[optB86b-vdW] HfAu (P4/nmm): density of hafnium d states at E_F = 0.62 per eV per Hf atom